DFT results

crystal & system & theory & mean ruthenium–ring nitrogen bond length [angstrom] & d_avg(Ru–OH₂) [angstrom] & number of H-bonds donated by the solute to the outer waters & H-bond count with outer waters (solute as acceptor) \\
\hline
aqueous [Ru(C2H3N3)2(H2O)4]²⁺ & octahedral, singlet, ligand bound by 2 ring N, protonated at ring N ×2; ligand, in any protonation state: 1,2,4-triazole & B3LYP-D4/C-PCM with 12 explicit outer waters & 2.035 & 2.170 & 8 & 4 \\